Simulation summary

Zr(OEt)4 adsorbed on bare Cu(111), coverage 0.67 per nm², intact | rev-vdW-DF2 | shortest Zr(adsorbate)-Cu(surface) bond length 2.98 Å